DFT (LDA) gives a (11-20)-oriented surface of rhombohedral Mg1 Pb1 Se1 Te1 (R3m) (6.4 Å thick layer) an electron affinity of 4.2 eV. DFT (LDA) predicts that a 2D sheet of orthorhombic Cl1 Ge2 N1 (Pmn2_1) (2-layer-thick film) has an ionization potential of 5.7 eV. DFT (LDA) gives a 2D sheet of As1 C2 P1 Te1 a work function of 5.0 eV. WC predicts that a (10-10)-oriented film of Mg1 O1 (~12 Å thick, outermost Mg replaced by Zn) has a calculated smallest direct gap of 2.711 eV. DFT-PBEsol gives cubic Sn1 Te4 Zn3 (Pm-3m) (remark: doubtful: the cell and its end members may not have kept one structure) an energy of mixing from SnTe and ZnTe in the Fm-3m structure of 28.81 meV/atom. DFT-PBEsol predicts that the (010) surface of orthorhombic PdS2 (Pbca) (5.6 Å film) has a mean distance to the nearest neighbour of 2.154 Å, a distance between the film's outermost nuclei of 4.215 Å and a shortest distance between two atoms of 2.097 Å. DFT-PBEsol predicts that the (001) surface of BiPO4 (Cmcm) (10.8 Å film) has an ionization potential of 7.3 eV. RPBE gives a (11-20)-oriented surface of hexagonal C2 Mo1 Ti1 (P-6m2) (5.4 Å thick layer) (remark: doubtful: it includes the strain energy of another functional's geometry) a surface energy of 2.0 J/m². PET-MAD-S 1.6 (machine-learned potential) gives trigonal Al5 In1 N6 (P31m) a volume of 11 Å³ per atom. PW91 predicts that a gallium-on-nickel substitution (6-fold site) in spinel Ni3S4 (dopant: Ga, 8.33%) has a density of states within about 0.4 eV of the Fermi level of 0.614 states/eV per atom. PET-OMat-S (machine-learned potential) gives orthorhombic Cu5 Ir1 Mo1 W1 (Amm2) a highest zone-centre vibration of the computed cell of 230.4 cm⁻¹. HSE06@PBE predicts that monoclinic ordered Zn0.75Cd0.25Se0.5S0.5 (Pm) has a calculated band gap of 2.4 eV. SevenNet-0 (machine-learned potential) predicts that a (001)-oriented surface of anatase HfO2 (7.8 Å thick layer) has a surface energy of 1.3 J/m². DFT-PBEsol gives a (111)-oriented surface of L12-ordered Fe3Pt (8.5 Å thick layer) a net magnetic moment of 2.1 μB per atom. MACE-MPA-0 (machine-learned potential) gives a neutral selenium monovacancy in a sheet of S4 Se2 Zr3 (27-atom supercell, referenced to the pure elements) a formation energy of 2.1 eV. DFT-r2SCAN gives a neutral germanium monovacancy in hexagonal Ge2 Ir3 La1 (P6/mmm) (supercell of 36 atoms) a density of states within about 0.4 eV of the Fermi level of 0.387 states/eV per atom.